HLi5O3 (#4), element: Li, temperature: 600, vacancies: 2
functional: PET-MAD corrected by r2SCAN, by classical dynamics
remark: an upper limit
log10 of the Li tracer diffusion coefficient (or its upper bound) at 600 K with 2% Li vacancies, from MD with a DFT-corrected potential: -6.44 cm²/s
log Li-ion conductivity (or upper bound) at 600 K with 2% Li vacancies: -1.14 log₁₀ of S/cm